Simulation summary

[RPBE] L12 PtCu3, (111)-oriented surface (remark: on (111), next to Cu and Pt): RPBE dissociative adsorption energy of O2 (adjacent fragments) = -1.16 eV
[RPBE] Rh2Au2Hg2Cd3 (Cmmm), (010)-oriented surface (remark: on (010), nearest to Rh): RPBE dissociative adsorption energy of O2 (adjacent fragments) = 0.45 eV
[RPBE] Na2PtAu3 (R-3m), (10-11)-oriented surface (remark: on (10−11), next to Au, Na and Pt): RPBE dissociative adsorption energy of O2 (adjacent fragments) = -0.23 eV
[RPBE] BaPtSb (P-6m2), (10-11)-oriented surface (remark: on the Pt side of (10−11), next to Ba, Pt and Sb): RPBE dissociative adsorption energy of O2 (adjacent fragments) = -3.94 eV
[RPBE] CsRbAg2PdTe3 (P21/m), (001)-oriented surface (remark: on (001), next to Ag, Rb and Te): RPBE dissociative adsorption energy of O2 (adjacent fragments) = -2.02 eV